Computed values

InSbTeSe₂, isolated sheet by HSE06 (remark: doubtful: it includes the strain energy of another functional's geometry) => mixing energy relative to isostructural InSbSe₃ and InSbTe₃ sheets 4.719 meV/atom
In₂Sb₂Te₅Se, isolated sheet by HSE06 (remark: doubtful: it includes the strain energy of another functional's geometry) => mixing energy relative to isostructural InSbSe₃ and InSbTe₃ sheets 3.552 meV/atom
InSbTe2Se, sheet by PBEsol => mixing energy relative to isostructural InSbSe₃ and InSbTe₃ sheets 2.917 meV/atom